Calculated properties

Formula, Case, Method, Remark, Relaxation volume in charge state +1 with the Fermi level at the valence band maximum [Å^3], "Relaxation volume (charge state +1, electron reservoir at the CBM) [Å^3]", "Biaxial strain coefficient of the formation energy ((001) plane, tensile strain positive) in charge state +1, Fermi energy at the valence-band maximum [meV/%]", "Strain sensitivity of the defect formation energy under [100] uniaxial tensile stress, signed minimum over orientations (q = +1, Fermi level at VBM) [meV/%]", "Formation energy change per unit tensile strain under [100] uniaxial stress, highest value over orientations, q = +1, E_F at the valence band maximum [meV/%]"
4H-silicon carbide, "carbon on the silicon site next to carbon on the silicon site (CSi–CSi), ground-state configuration in each charge state", r2SCAN, not checked against measurements, -15.3, -14.9, 309, 61, 202